Computed values

* ordered Zr₀.₅Ti₀.₅O₂ (R3̄m, no. 166): GGA-PBEsol lowest q = 0 optical phonon frequency ν_opt (minus sign if imaginary) -181.3 cm⁻¹, one-third of the trace of the high-frequency dielectric tensor 7.888, polarization-averaged long-wavelength refractive index 2.808 [measured: Zr0.5Ti0.5O2 (Pbcn): refractive index 2.2 (film, at 500 nm)]
* cubic perovskite SZO: LAK lowest q = 0 optical phonon frequency ν_opt (minus sign if imaginary) -54.94 cm⁻¹